DFT results

[DFT-r2SCAN] P-doped Cu Σ5 (210)[001] symmetric tilt grain boundary (fcc), substituting for Cu 1.1 Å from the boundary plane, one solute atom per 0.86 nm² (remark: this method missed its lab check): segregation energy from a substitutional site in bulk Cu (negative if bound) = -0.90 eV